Computed values

Compound & Space group & Case & Functional & Mean outward shift of the defect site's first shell of neighbours [Å] & Largest shift of a host atom [Å] \\
\hline
Mo$_3$B$_2$ & P4/mbm, #127 & neutral vacant Mo site (VMo) (12-fold site), 30-atom simulation cell & DFT-PBE & -0.040 & 0.066 \\
Ti$_2$PdNiSi$_4$ & Pm, #6 & neutral antisite Pd on the Si sublattice (PdSi) (next to 2 Ni, 1 Pd, 3 Si and 4 Ti), 32-atom simulation cell & DFT-PBEsol & 0.034 & 0.160 \\
NiCuZn2 & Pmmm & neutral Zn vacancy, 32-atom cell & DFT-PBEsol & -0.040 & 0.155 \\
Ba$_2$ZrTiO$_6$ & Pmm2, #25 & neutral vacant Ti site (VTi), 40-atom simulation cell & DFT-PBEsol & 0.195 & 0.285 \\
Cs$_2$AgInBr$_3$Cl$_3$ & Fmm2, #42 & neutral vacant Cl site (VCl) (4-fold site), 30-atom simulation cell & DFT-PBEsol & 0.195 & 0.215 \\
KBr & Pm-3m & neutral K vacancy, 32-atom cell & DFT-r2SCAN & 0.109 & 0.222 \\
HgZnSeTe & P2, #3 & neutral vacant Se site (VSe) (3-fold site), 24-atom simulation cell & DFT-PBEsol & -0.106 & 1.249 \\
MgCdIn$_4$O$_8$ & F$\bar{4}$3m, #216 & neutral antisite Mg on the In sublattice (MgIn), 28-atom simulation cell & DFT-PBEsol & -0.045 & 0.070 \\
In$_2$Ga$_2$Se$_3$Te & P3m1, #156 & neutral vacant Se site (VSe) (site 1 of 3), 32-atom simulation cell & PBE+D3(BJ) & -0.278 & 0.283 \\
In2GaAlN4 & Pm & neutral Ga vacancy, 32-atom cell & DFT-PBE & 0.351 & 0.419 \\
ScCdInO$_4$ & Imma, #74 & neutral vacant Cd site (VCd), 28-atom simulation cell & DFT-PBE & 0.133 & 0.161 \\
Si$_5$C$_3$Ge$_2$ & C2, #5 & neutral vacant C site (VC) (site 1 of 2), 30-atom simulation cell & DFT-PBEsol & -0.180 & 1.245 \\